formula  space group  system  method  remark  result
orthorhombic Cl8SbTa  #65  at 1.5 gigapascals  PBE+D3(BJ)  -  maximum first-shell bond length around tantalum 2.381 Å; ΔV/V -7.528 %
orthorhombic Ge3Ni2PdTaTi2  #38  (001)-plane biaxial strain: +1.5%  DFT-PBEsol  -  maximum first-shell bond length around tantalum 3.273 Å; out-of-plane strain ε_⊥ for the (001) orientation -1.278 %
monoclinic LaO8ScTa2  #8  (001)-plane biaxial strain: +0.75%  DFT-PBEsol  -  maximum first-shell bond length around tantalum 2.156 Å; out-of-plane strain ε_⊥ for the (001) orientation -0.427 %
orthorhombic tantalum pentoxide  #65  -  DFT-PBEsol  -  maximum first-shell bond length around tantalum 2.196 Å
orthorhombic GeSiTaTi  #47  (001)-plane biaxial strain: +2.25%  DFT-PBEsol  -  maximum first-shell bond length around tantalum 2.974 Å; out-of-plane strain ε_⊥ for the (001) orientation -2.115 %
orthorhombic ReS8Ta2W  #25  -  PBE+D3(BJ)  -  maximum first-shell bond length around tantalum 2.452 Å
ZrTaNb2N4  Pmm2  +2.4% biaxial strain in the (001) plane  DFT-PBEsol  -  maximum first-shell bond length around tantalum 2.233 Å; out-of-plane strain ε_⊥ for the (001) orientation -1.507 %
monoclinic PdS2Se4Ta2  #12  (010)-plane biaxial strain: +1%  PBE+D3(BJ)  -  maximum first-shell bond length around tantalum 2.749 Å; out-of-plane strain ε_⊥ for the (010) orientation -0.250 %
orthorhombic AlCuTa  #38  at 2 gigapascals  DFT-r2SCAN  -  maximum first-shell bond length around tantalum 3.080 Å; ΔV/V -1.063 %
orthorhombic CSiSnTa  #25  ε_[001] = -1%, uniaxial  DFT-PBE  -  maximum first-shell bond length around tantalum 3.119 Å
orthorhombic TaW  #67  -  DFT-r2SCAN  -  maximum first-shell bond length around tantalum 3.312 Å
1T'-TaTe2  C2/m  -0.5% biaxial strain in the (001) plane  r2SCAN+D3(BJ)  -  maximum first-shell bond length around tantalum 2.910 Å; out-of-plane strain ε_⊥ for the (001) orientation 0.171 %
orthorhombic Mo2S8TaW  #44  (010)-plane biaxial strain: +2.4%  r2SCAN+D3(BJ)  -  maximum first-shell bond length around tantalum 2.470 Å; out-of-plane strain ε_⊥ for the (010) orientation -0.690 %
monoclinic Mo3Ta2W2  #12  (001)-plane biaxial strain: -0.8%  DFT-r2SCAN  -  maximum first-shell bond length around tantalum 2.806 Å; out-of-plane strain ε_⊥ for the (001) orientation 0.928 %
Hf2TaNi2Si3  Cm  -0.8% biaxial strain in the (001) plane  DFT-PBEsol  -  maximum first-shell bond length around tantalum 3.404 Å; out-of-plane strain ε_⊥ for the (001) orientation 0.651 %
TaNbN2  Pmm2  -1.2% biaxial strain in the (100) plane  DFT-PBE  -  maximum first-shell bond length around tantalum 2.227 Å; out-of-plane strain ε_⊥ for the (100) orientation 0.438 %
orthorhombic NbPS10Ta2  #25  at 1.5 gigapascals  DFT-PBEsol  doubtful: the cells may differ in a second way, such as a distortion that only some of them made, so their differences needn't come from the stated change  maximum first-shell bond length around tantalum 2.487 Å; ΔV/V -2.841 %
monoclinic As5Nb3Ta2  #12  at 6 gigapascals  DFT-r2SCAN  -  maximum first-shell bond length around tantalum 2.965 Å; ΔV/V -4.515 %
monoclinic Nb2O10TaV  #6  ε_[010] = +2.4%, uniaxial  DFT-PBE  -  maximum first-shell bond length around tantalum 2.213 Å; mean transverse strain ε_trans -0.705 %
orthorhombic MoTa2W2  #42  ε_[001] = -0.8%, uniaxial  DFT-PBEsol  -  maximum first-shell bond length around tantalum 3.287 Å; mean transverse strain ε_trans 0.264 %
orthorhombic Co3Mo3Ta2  #38  at 3 gigapascals  DFT-PBE  -  maximum first-shell bond length around tantalum 3.124 Å; ΔV/V -1.298 %
monoclinic Si6TaTiV  #3  (001)-plane biaxial strain: -1%  DFT-r2SCAN  -  maximum first-shell bond length around tantalum 2.711 Å; out-of-plane strain ε_⊥ for the (001) orientation 0.385 %
monoclinic AsNbPTa  #8  ε_[010] = +0.75%, uniaxial  DFT-PBEsol  -  maximum first-shell bond length around tantalum 2.622 Å; mean transverse strain ε_trans -0.252 %
monoclinic yttrium tantalate  #4  (001)-plane biaxial strain: +1%  DFT-PBEsol  -  maximum first-shell bond length around tantalum 2.170 Å; out-of-plane strain ε_⊥ for the (001) orientation -0.918 %
monoclinic Mo2NbTa  #10  ε_[100] = +3.6%, uniaxial  DFT-PBEsol  -  maximum first-shell bond length around tantalum 2.902 Å; mean transverse strain ε_trans -1.278 %
orthorhombic Mo2Se8TaW  #25  (010)-plane biaxial strain: +2%  PBE+D3(BJ)  -  maximum first-shell bond length around tantalum 2.583 Å; out-of-plane strain ε_⊥ for the (010) orientation -0.696 %
orthorhombic LaSe4Ta  #36  at 1.5 gigapascals  DFT-r2SCAN  -  maximum first-shell bond length around tantalum 2.764 Å; ΔV/V -3.352 %
orthorhombic C7NbTa6  #71  -  DFT-r2SCAN  -  maximum first-shell bond length around tantalum 2.237 Å
orthorhombic Al4TaTi  #74  -  DFT-PBEsol  -  maximum first-shell bond length around tantalum 3.089 Å
monoclinic Co8IrTa2Ti  #8  (001)-plane biaxial strain: -1%  DFT-PBE  -  maximum first-shell bond length around tantalum 2.657 Å; out-of-plane strain ε_⊥ for the (001) orientation 0.541 %
monoclinic C3Ta2Zr  #12  (001)-plane biaxial strain: +1.5%  DFT-PBEsol  -  maximum first-shell bond length around tantalum 2.278 Å; out-of-plane strain ε_⊥ for the (001) orientation -1.025 %
monoclinic Nb2O8TaTi  #6  (010)-plane biaxial strain: -0.8%  DFT-r2SCAN  -  maximum first-shell bond length around tantalum 2.021 Å; out-of-plane strain ε_⊥ for the (010) orientation 0.737 %